First-principles data

crystal & space group & system & theory & remark & result \\
\hline
KCaSbI6 & P312 & (11-20) surface, 7.8 Å film & r2SCAN meta-GGA & - & E_vac − E_CBM 3.90 eV \\
Nb2V3Ru & Cmmm & - & DFT-LDA & - & reflectance R at λ = 589 nm 64.20 %; real refractive index (589 nm) 3.375; optical extinction coefficient at a wavelength of 589 nm 4.310; real refractive index (193 nm) 0.887; optical extinction coefficient at a wavelength of 193 nm 2.643 \\
Ag2Nb2Se5S & Amm2 & - & SG4 & doubtful: it includes the strain energy of another functional's geometry & enthalpy of formation -0.59 eV atom⁻¹ \\
RuNiCu9Al & P3m1 & neutral Cu vacancy (VCu) (next to 8 Cu), 36-atom cell & DFT (PBEsol) & - & density of states within about 0.4 eV of the Fermi energy 0.666 states/eV per atom \\
PbCdS2 & P1 & Al replacing Cd (AlCd) (site 3 of 3), 1 in 6 & MACE-MPA-0+D3(BJ) (machine-learned potential) & - & substitution energy E_sub -0.84 eV \\
germanium carbide & P3m1 & P replacing C (PC) (site 4 of 5), 1 in 15 & DFT (PBEsol) & - & substitution energy E_sub 1.48 eV \\
HfZrBi & I4mm & (110) surface, 5.3 Å film & DFT (PBEsol) & - & WF 3.96 eV \\
(010) Ag2AsSe3 surface & Imm2 & 18.0 Å film & SG4 & - & density of states within about 0.2 eV of the Fermi energy 0.435 states/eV per atom \\